{"compound": "MoSi2-type CuHf2", "space_group": "I4/mmm, #139", "method": "PBEsol + SOC", "energy below which phonons contribute half of the electrical resistivity at 77 K [meV]": 11}
{"compound": "CaSi3", "space_group": "I4/mmm", "method": "r²SCAN", "energy below which phonons contribute half of the electrical resistivity at 77 K [meV]": 18}
{"compound": "IrRuBaGe2", "space_group": "I-4m2, #119", "method": "PBEsol + SOC", "energy below which phonons contribute half of the electrical resistivity at 77 K [meV]": 10}
{"compound": "Zn3CuPd2", "space_group": "P4/mmm, #123", "method": "r²SCAN", "energy below which phonons contribute half of the electrical resistivity at 77 K [meV]": 11}
{"compound": "BiIn2Te", "space_group": "R-3m, #166", "method": "r²SCAN", "energy below which phonons contribute half of the electrical resistivity at 77 K [meV]": 8.5}
{"compound": "Zn2AuBaGe", "space_group": "I4mm, #107", "method": "r²SCAN", "energy below which phonons contribute half of the electrical resistivity at 77 K [meV]": 7.3}
{"compound": "ScSi3", "space_group": "Cmcm, #63", "method": "r²SCAN", "energy below which phonons contribute half of the electrical resistivity at 77 K [meV]": 21}
{"compound": "Pt2YB2C", "space_group": "I4/mmm, #139", "method": "r²SCAN", "energy below which phonons contribute half of the electrical resistivity at 77 K [meV]": 9.0}
{"compound": "In2PdSr", "space_group": "Cmcm, #63", "method": "r²SCAN", "energy below which phonons contribute half of the electrical resistivity at 77 K [meV]": 9.2}
{"compound": "Bi2Pd3S2", "space_group": "I213, #199", "method": "PBEsol + SOC", "energy below which phonons contribute half of the electrical resistivity at 77 K [meV]": 6.6}
{"compound": "InPr2Ge2", "space_group": "P4/mbm, #127", "method": "r²SCAN", "energy below which phonons contribute half of the electrical resistivity at 77 K [meV]": 10}
{"compound": "RhLaCa2", "space_group": "Cmcm, #63", "method": "r²SCAN", "energy below which phonons contribute half of the electrical resistivity at 77 K [meV]": 8.1}
{"compound": "LaOs2Si2", "space_group": "I4/mmm", "method": "r²SCAN", "energy below which phonons contribute half of the electrical resistivity at 77 K [meV]": 13}
{"compound": "Al3Sc", "space_group": "P63/mmc, #194", "method": "r²SCAN", "energy below which phonons contribute half of the electrical resistivity at 77 K [meV]": 15}
{"compound": "SnInSb", "space_group": "P3m1, #156", "method": "r²SCAN", "energy below which phonons contribute half of the electrical resistivity at 77 K [meV]": 7.9}
{"compound": "D019 Ir3W", "method": "r²SCAN", "energy below which phonons contribute half of the electrical resistivity at 77 K [meV]": 18}
{"compound": "Zr2HfB6", "space_group": "P6/mmm, #191", "method": "PBEsol + SOC", "energy below which phonons contribute half of the electrical resistivity at 77 K [meV]": 25}
{"compound": "antiperovskite SnY3C", "method": "PBEsol + SOC", "energy below which phonons contribute half of the electrical resistivity at 77 K [meV]": 15}
{"compound": "SnCu3", "space_group": "P63/mmc, #194", "method": "r²SCAN", "energy below which phonons contribute half of the electrical resistivity at 77 K [meV]": 10}
{"compound": "YAg", "space_group": "Pm-3m", "method": "r²SCAN", "energy below which phonons contribute half of the electrical resistivity at 77 K [meV]": 7.1}
{"compound": "L12 Ir3Zr", "method": "r²SCAN", "energy below which phonons contribute half of the electrical resistivity at 77 K [meV]": 17}
{"compound": "GaInMg2Ba", "space_group": "I4mm, #107", "method": "r²SCAN", "energy below which phonons contribute half of the electrical resistivity at 77 K [meV]": 10}
{"compound": "Sn2Al2Ba3", "space_group": "Immm, #71", "method": "r²SCAN", "energy below which phonons contribute half of the electrical resistivity at 77 K [meV]": 11}
{"compound": "SmB2C2", "space_group": "P4/mbm, #127", "method": "r²SCAN", "energy below which phonons contribute half of the electrical resistivity at 77 K [meV]": 15}